r²SCAN-D4/SMD//B3LYP-D4 with no outer waters predicts that the aqueous equilibrium [TiO(H2O)5]²⁺ + C4H6O5 ⇌ [TiO(C4H6O5)(H2O)4]²⁺ + H2O (ligand, in any protonation state: L-malate) (remark: not checked against measurements, and ωB97M-V/SMD's mean absolute error on binding constants is 9.3 log units) has a log10 of the equilibrium constant at 25 °C of -1.6.
r²SCAN-D4/SMD//B3LYP-D4 with no outer waters gives the aqueous ligand substitution [As(C2H3O2)(OH)2] + C2H4O2 → [As(C2H3O2)2(OH)] + H2O (ligand, in any protonation state: acetate) (remark: not checked against measurements, and ωB97M-V/SMD's mean absolute error on binding constants is 9.3 log units) a log10 of the equilibrium constant at 25 °C of -3.5.
r²SCAN-D4/SMD//B3LYP-D4 with 12 explicit outer waters gives the aqueous equilibrium [TiO(H2O)5]²⁺ + C2H8O7P2 ⇌ [Ti(C2H8O7P2)(OH)2(H2O)2]²⁺ + 2 H2O (ligand, in any protonation state: 1-hydroxyethane-1,1-diphosphonate) (remark: not checked against measurements, and ωB97M-V/SMD's mean absolute error on binding constants is 2.5 log units; a species often fell apart among outer waters) a log10 of the equilibrium constant at 25 °C of 7.0.
r²SCAN-D4/SMD//B3LYP-D4 with 12 explicit outer waters gives the aqueous ligand substitution [MoO2(C6H4O2)(OH)(H2O)]⁻ + C6H6O2 → [MoO2(C6H4O2)(C6H5O2)(H2O)]⁻ + H2O (ligand, in any protonation state: catecholate) (remark: not checked against measurements, and ωB97M-V/SMD's mean absolute error on binding constants is 2.5 log units) a log10 of the equilibrium constant at 25 °C of 3.1.
ωB97M-V/C-PCM//B3LYP-D4 with no outer waters predicts that the reaction of [Zr(OH)2(H2O)6]²⁺ with C2H6O2 in water to give [Zr(C2H5O2)(OH)(H2O)5]²⁺ and 2 H2O (ligand, in any protonation state: ethylene glycol) (remark: not checked against measurements, and ωB97M-V/SMD's mean absolute error on binding constants is 9.3 log units) has a log10 of the equilibrium constant at 25 °C of 1.3.